Calculations on an O atom (neighbours Ga at 1.85 Å (which has 4 O), Ga at 1.85 Å (4 O), In at 2.21 Å (5 O); 3.04 Å from the defect) at an O vacancy (charge +1; the missing O was bonded to 1 In and 3 Zn; nearest metals Zn at 1.9 Å, Zn at 2.1 Å, In at 2.1 Å, Zn at 2.5 Å and Ga at 3.3 Å) in InGaZnO4 in the amorphous state with HSE06 on r²SCAN geometries (remark: not checked against measurements; a learned potential made the glass; it may ionize in a larger cell; this form is never the stable one in HSE06) yield a ¹⁷O isotropic hfcc of -43.1 MHz, a smallest-magnitude principal component of the oxygen-17 hyperfine interaction of -36.1 MHz, an intermediate-magnitude principal component of the oxygen-17 hyperfine interaction of -36.2 MHz and a largest-magnitude principal value of the ¹⁷O hyperfine tensor of -56.9 MHz.